DFT results

In<sub>17</sub>TaSb<sub>6</sub>S<sub>36</sub> in Pm, monoclinic was studied in HSEsol, where its mass density equals 4.85 g/cm³.
Li<sub>2</sub>Sr<sub>3</sub>B<sub>26</sub> in Cmmm, orthorhombic was studied in r²SCANh, where its average volume per atom equals 9.7 Å3/atom.
The (10-14) surface plane of ordered CaSe<sub>0.5</sub>S<sub>0.5</sub> in R-3m, rhombohedral was studied in r²SCAN+rVV10, where its ionization potential (IP) equals 4.96 eV.
BaZr<sub>4</sub>Tc<sub>3</sub>Sb in P4/nmm, tetragonal was studied in r2SCAN meta-GGA, where its bulk modulus B equals 65 GPa.
Within r²SCAN0, LuScO<sub>3</sub> in P6<sub>3</sub>cm, hexagonal is found to have an average volume per atom of 12.8 Å3/atom.
When Ga2O3 (R-3c) is measured, the density is 6.44 g/cm³ (α, X-ray density). When Ga2O3 (C2/m) is measured, the cohesive energy is 4.94 eV per atom (heats of formation). alpha-Ga2O3 in R-3c was studied in r²SCAN+rVV10, where its mass density equals 6.46 g/cm³ and its atomisation energy per atom equals 5.02 eV/atom.
ordered Mg<sub>0.25</sub>Zn<sub>0.75</sub>Te<sub>0.25</sub>S<sub>0.75</sub> in Cm, monoclinic was studied in r²SCAN+rVV10, where its average volume per atom equals 22.2 Å3/atom.
Within r2SCAN meta-GGA, ThNbC<sub>2</sub> in Pnma, orthorhombic is found to have a formation energy of -0.55 eV/atom.
RbTaI<sub>2</sub>Br<sub>4</sub> in Ama2, orthorhombic was studied in HSE06 hybrid DFT, where its calculated electronic band gap equals 1.83 eV.
ZnUO<sub>4</sub> in R-3m, rhombohedral was studied in DFT (PBEsol), where its shear modulus G equals 46 GPa and its Young's modulus E equals 126 GPa.
The (001) surface plane of RbGaC<sub>9</sub>Te<sub>2</sub> in Fmmm, orthorhombic was studied in r2SCAN meta-GGA, where its surface energy equals 0.03 J m⁻².
The (10-1) surface of Cs6Pb5InBr18 in P-1 was studied in r²SCAN+rVV10, where its surface energy equals 0.25 J m⁻².
TlLa<sub>6</sub>Hf<sub>10</sub>Se<sub>6</sub>S<sub>20</sub> in C2/m, monoclinic was studied in r2SCAN meta-GGA, where its mass density equals 6.07 g/cm³, its E<sub>compound</sub> − E<sub>competing</sub> phases equals 1 meV atom⁻¹, its atomisation energy per atom equals 5.77 eV/atom and its electronic DOS g(E<sub>F</sub>) equals 0.29 per eV per atom.
A neutral missing nitrogen atom in Zr<sub>4</sub>CN in I4<sub>1</sub>md, tetragonal (N-rich) was studied in r2SCAN meta-GGA, where its formation energy equals 4.72 eV.
The (101) surface of Sr4GeTe2 in I-42d was studied in r2SCAN meta-GGA (remark: may be polar), where its surface energy equals 0.57 J m⁻².
Within r²SCAN+rVV10, Bi<sub>23</sub>MoAs<sub>8</sub>Se<sub>24</sub> in Cm, monoclinic (remark: the magnetic order is undecided) is found to have a highest magnetic moment on any atom of 2.01 μB, a saturation magnetic polarisation J<sub>s</sub> of 0.02 T and an energy change from FM to the most stable non-FM ordering of 0.0 meV per magnetic atom.